* MoTaS₃Se (space group P3m1, trigonal): optB88-vdW (remark: doubtful) DOS within ~0.4 eV of E_F 0.353 states/eV per atom
* Sr₃CaSi₈ (space group C222, orthorhombic): PBE+D3(BJ) (remark: doubtful) DOS within ~0.4 eV of E_F 0.291 states/eV per atom
* LaB₄C₂ (space group Amm2, orthorhombic): DFT (LDA) (remark: doubtful: the average over energy may be far from the value at the Fermi level itself, and can even change the other way) DOS within ~0.4 eV of E_F 0.204 states/eV per atom
* ZrNbO₄ (space group P4̄m2, tetragonal): DFT-PBE (remark: doubtful) DOS within ~0.4 eV of E_F 0.505 states/eV per atom
* molybdenum disilicide (space group Fmmm, orthorhombic), Nb_Mo, 1-in-9 doping, with +0.75% equibiaxial strain parallel to (110): DFT-PBEsol DOS within ~0.4 eV of E_F 0.181 states/eV per atom
* Si₂CGe (space group Cm, monoclinic), Va_Ge (q = 0) (site 3 of 3), calculated in a cell of 36 atoms: DFT (LDA) DOS within ~0.4 eV of E_F 0.162 states/eV per atom
* hafnium nitride (space group P6₃/mmc, hexagonal), Zr_Hf, 25% Zr-doped, under -3% (0001) epitaxial strain: DFT-PBE DOS within ~0.4 eV of E_F 0.289 states/eV per atom
* pyrite-type silicon diphosphide (space group Pa3̄, cubic): DFT-PBEsol DOS within ~0.4 eV of E_F 0.136 states/eV per atom
* silicon ditelluride, Va_Si (q = 0) in a sheet, calculated in a cell of 36 atoms: vdW-DF-C09 (remark: doubtful) DOS within ~0.4 eV of E_F 0.497 states/eV per atom
* NiAl (space group R-3m): DFT-PBE DOS within ~0.4 eV of E_F 0.513 states/eV per atom
* TaNbCN (space group P3m1, trigonal), Nᵢ (q = 0), calculated in a cell of 36 atoms: DFT-PBEsol DOS within ~0.4 eV of E_F 0.397 states/eV per atom
* PdNiP (space group P31m, trigonal), Ni_Pd (q = 0), calculated in a cell of 27 atoms: LAK DOS within ~0.4 eV of E_F 0.497 states/eV per atom
* Si₇C (space group R3, rhombohedral): RPBE DOS within ~0.4 eV of E_F 0.134 states/eV per atom
* Ag3In4 (space group Amm2), Cd substituting for In (11-fold site), 25% Cd: AM05 DOS within ~0.4 eV of E_F 0.320 states/eV per atom
* zirconium triselenide (space group P2₁/m, monoclinic), La_Zr, 12.5% La substitution: DFT-r2SCAN DOS within ~0.4 eV of E_F 0.302 states/eV per atom
* Ti₂TaVSi₄ (space group Pmm2, orthorhombic): DFT-PBE DOS within ~0.4 eV of E_F 0.578 states/eV per atom